{"compound": "orthorhombic Sr₅CdO₆", "space_group": "Pmmm, no. 47", "system": "neutral vacancy on the Sr sublattice (site 3 of 3), supercell size: 24 atoms, reference: pure elements", "method": "PET-OMat-S (machine-learned potential)", "formation enthalpy [eV]": 7.36}
{"compound": "Y2PF3", "space_group": "Cmmm", "system": "neutral P vacancy, 24-atom cell, from the pure elements", "method": "LDA", "remark": "doubtful: it includes the strain energy of another functional's geometry", "formation enthalpy [eV]": 3.45}
{"compound": "HfZrCrN3", "space_group": "P3m1", "system": "neutral Cr-on-Zr antisite, 36-atom cell, from the pure elements", "method": "SevenNet-0 (machine-learned potential)", "formation enthalpy [eV]": 2.30}
{"compound": "WVS4", "space_group": "P-6m2", "system": "neutral V-on-W antisite, 24-atom cell, from the pure elements", "method": "PBE+D3(BJ)", "formation enthalpy [eV]": -0.01}
{"compound": "hexagonal HfMoN₂", "space_group": "P-6m2, no. 187", "system": "neutral vacancy on the Mo sublattice, supercell size: 32 atoms, reference: pure elements", "method": "PBEsol", "formation enthalpy [eV]": 0.16}
{"compound": "GaBP2", "space_group": "P3m1", "system": "neutral P-on-Ga antisite, 36-atom cell, from the pure elements", "method": "PET-OMat-S (machine-learned potential)", "formation enthalpy [eV]": 1.17}
{"compound": "L10 PdHg", "system": "neutral Pd-on-Hg antisite, 32-atom supercell, Pd-rich conditions", "method": "r2SCAN", "formation enthalpy [eV]": -0.52}
{"compound": "trigonal TiMoSeTe₃", "space_group": "P3m1, no. 156", "system": "neutral vacancy on the Se sublattice, supercell size: 24 atoms, reference: pure elements", "method": "LDA", "remark": "doubtful: it includes the strain energy of another functional's geometry", "formation enthalpy [eV]": 1.75}
{"compound": "PtMo3Se8", "space_group": "Pmm2", "system": "neutral Se vacancy (site 1 of 4), 24-atom cell, from the pure elements", "method": "rev-vdW-DF2", "remark": "doubtful: it includes the strain energy of another functional's geometry", "formation enthalpy [eV]": 1.58}
{"compound": "rhombohedral InGaAl₂O₆", "space_group": "R3, no. 146", "system": "neutral interstitial O, supercell size: 40 atoms, reference: pure elements", "method": "PBEsol", "formation enthalpy [eV]": 2.43}
{"compound": "monoclinic ordered Si₀.₅Ge₀.₅", "space_group": "Cm, no. 8", "system": "neutral vacancy on the Si sublattice (site 4 of 5), 30-atom supercell, Ge-rich conditions", "method": "MACE-MPA-0 (machine-learned potential)", "formation enthalpy [eV]": 2.04}
{"compound": "rhombohedral Y₂Pt₂SiTe", "space_group": "R3m, no. 160", "system": "neutral vacancy on the Y sublattice (10-fold site), supercell size: 24 atoms, reference: pure elements", "method": "PBEsol", "formation enthalpy [eV]": 3.61}
{"compound": "rhombohedral LiHgP", "space_group": "R3m, no. 160", "system": "neutral vacancy on the P sublattice, 24-atom supercell at +3% equibiaxial strain parallel to (111), pure elements as reservoirs", "method": "PBE", "remark": "doubtful", "formation enthalpy [eV]": 0.98}
{"compound": "ZrPt3Si4", "space_group": "Pm", "system": "neutral Pt vacancy (site 1 of 3), 32-atom cell, from the pure elements", "method": "PBE", "formation enthalpy [eV]": 1.35}
{"compound": "hexagonal BN", "space_group": "P-6m2, no. 187", "system": "neutral vacancy on the N sublattice (site 1 of 2), 48-atom supercell, B-rich conditions", "method": "LDA", "remark": "doubtful: it includes the strain energy of another functional's geometry", "formation enthalpy [eV]": 5.26}
{"compound": "sylvanite AuAgTe₄", "system": "neutral vacancy on the Te sublattice (4-fold site), supercell size: 24 atoms, reference: pure elements", "method": "r2SCAN", "remark": "doubtful: it includes the strain energy of another functional's geometry", "formation enthalpy [eV]": 1.11}